{"formula": "F⁺ elimination from FeF2(CO)3⁺ in vacuum to yield FeF(CO)3", "xc": "ωB97M-V//ωB97X-D3(BJ)", "remark": "not checked against measurements; far from the other functionals; a ground state's spin is unsure", "dissociation energy at 0 K [eV]": 12.79}
{"formula": "amorphous InGaZnO4 of low density (5.53 g/cm³)", "case": "O atom (bonded to 1 In, 1 Ga and 1 Zn at 1.82 to 2.14 Å), defect-free, quenched sample 6", "xc": "LAK on r2SCAN geometries", "remark": "such values missed their lab check; a learned potential made the glass; the sign means little, as η is near 1", "quadrupole coupling C_Q of ¹⁷O [MHz]": 4.42}
{"formula": "rutile SnO2", "sg": "P42/mnm", "case": "Zr on Sn's site, neutral, 1e20 defects/cm³, averaged over directions", "xc": "r2SCAN + T-matrix and Boltzmann transport", "remark": "this method missed its lab check", "lattice thermal conductivity at 300 K (with only the defect's mass change) [W/(m K)]": 45.9, "lattice thermal conductivity at 300 K (with only the defect's force-constant change) [W/(m K)]": 42.5}
{"formula": "fluorine–cesium neutral-atom pair in isolation", "case": "lowest electronic state found, head-on collision, by centre-of-mass energy", "xc": "scalar-relativistic r2SCAN", "remark": "not checked against measurements", "distance of closest approach (at 1000 eV) [Å]": 0.4928, "distance of closest approach (at 3000 eV) [Å]": 0.3252}
{"formula": "non-crystalline In–Ga–Zn oxide with [In]:[Ga]:[Zn] = 3:1:2", "case": "O atom (bonded to 2 In and 2 Zn; 2.85 Å from the defect) at interstitial H (charge -1; as H on metal; nearest metals Ga at 1.6 Å, Zn at 2.1 Å, In at 3.1 Å, Zn at 3.2 Å and In at 3.3 Å)", "xc": "HSE06 on r2SCAN geometries", "remark": "such values missed their lab check; a learned potential made the glass; usually not the lowest form at this charge; includes a lasting rearrangement of the glass", "quadrupole coupling C_Q of ¹⁷O [MHz]": -2.09}
{"formula": "pyridine adsorbed on bare β-Ga2O3(010)", "case": "coverage 0.73 per nm², intact", "xc": "HSE06-D3//r2SCAN+rVV10", "remark": "the surface is metastable, as it has a lower form", "adsorption energy (negative if bound) [eV]": -2.12}
{"formula": "non-crystalline In–Ga–Zn oxide with [In]:[Ga]:[Zn] = 5:1:3", "case": "Ga atom (bonded to 4 O at 1.81 to 1.91 Å), defect-free, quenched sample 2", "xc": "r2SCAN with semicore states", "remark": "such values missed their lab check; a learned potential made the glass", "quadrupole coupling C_Q of ⁷¹Ga [MHz]": 21.8}
{"formula": "clean (110) surface of RuAl", "case": "surface Ru atom (bonded to 6 Al and 4 Ru, and to W of the adsorbate; 0.4 Å below the adsorbate-free surface's top heavy atom) beside intact adsorbed WF6, coverage 1.00 per nm²", "xc": "RPBE ΔSCF on r2SCAN+rVV10 geometries", "remark": "its lab check passed, but had no case like this; partly dissociated, with a bond stretched by over 18%; at best metastable, as a reacted form is lower", "core-level Ru 3d5/2 binding-energy shift (relative to the substrate's own line) [eV]": 0.46}
{"formula": "clean W(110)", "case": "inhibitor layer of C6H6 (bound by C6H6 → C6H5* + ½ H2), 1.48 nm² cell", "xc": "rev-vdW-DF2//r2SCAN+rVV10", "remark": "r2SCAN+rVV10 missed its lab check on layers' densities and losses", "saturation coverage (until sites run out or further molecules gain over 2.0 eV less than the first) [molecules per nm²]": 2.7}
{"formula": "ClF3 on hydroxylated hexagonal La2O3(0001) at 10.0 OH nm⁻²", "case": "coverage 0.83 per nm², intact", "xc": "RPBE-D3//r2SCAN+rVV10", "remark": "not checked against measurements; one of several forms of this termination; the surface is metastable, as it has a lower form; at best metastable, as a reacted form is lower in r2SCAN+rVV10", "adsorption energy (negative if bound) [eV]": -1.63}
{"formula": "aqueous cleavage of the Ga-O bond of [Ga(OH)3-OSi(OH)3]⁻ (a cluster model of a silicate of Ga) by H2O2 (keeping its O-O bond)", "case": "3 further explicit waters, etchant at 1 mol/L, a path on which the metal first binds the new group", "xc": "r2SCAN-D4/SMD//B3LYP-D4", "remark": "this method missed its lab check; includes the metal's uptake of water; the metal may hold too few waters; forms with a further bridge, which can be much lower, were left out", "Gibbs energy of the product complex relative to the separated reactants (25 °C) [kJ/mol]": 4.2}
{"formula": "hydroxylated bixbyite Y2O3(111), with 3.1 bridging OH per nm²", "case": "surface O atom (bonded to 3 Y, and to Hf of the adsorbate; 0.5 Å below the adsorbate-free surface's top heavy atom) beside the adsorbed product of the step O-H* + HfCl4 → O-HfCl3* + HCl, coverage 0.52 per nm²", "xc": "r2SCAN on r2SCAN+rVV10 geometries", "remark": "the product may have lower forms", "Bader charge of O (ground state) [e]": -1.34, "Bader charge of O (with the core hole, counting its charge) [e]": -0.81}